Simulation summary

[WC] BiSbSe₃ (Pnma, orthorhombic) (remark: doubtful: it includes the strain energy of another functional's geometry): ΔHf = -0.33 eV atom⁻¹
[DFT-PBEsol] ordered Cd₀.₂Mg₀.₇Zn₀.₁Te (Pm, monoclinic): ΔHf = -0.68 eV atom⁻¹
[rev-vdW-DF2] ordered W₀.₂₅Mo₀.₇₅Se₀.₂₅S₀.₂₅Te₁.₅ (Pm, monoclinic): ΔHf = -0.34 eV atom⁻¹
[DFT-PBEsol] Cd₆S₃TeSe₂ (P31m, trigonal) (remark: doubtful: it includes the strain energy of another functional's geometry): ΔHf = -0.54 eV atom⁻¹
[PBE+D3(BJ)] BiSbSeTe₂ (P2₁/m, monoclinic), 2D form, 1 layer: ΔHf = -0.14 eV atom⁻¹
[optB86b-vdW] In₂GaN₃ (Cmc2₁, orthorhombic) (remark: doubtful: it includes the strain energy of another functional's geometry): ΔHf = -0.20 eV atom⁻¹
[MACE-MPA-0 (machine-learned potential)] ordered Si₀.₇₅Ge₀.₂₅O₂ (P3, trigonal): ΔHf = -2.67 eV atom⁻¹
[DFT-PBE] HfSnSe₂S₂, 2D form: ΔHf = -0.86 eV atom⁻¹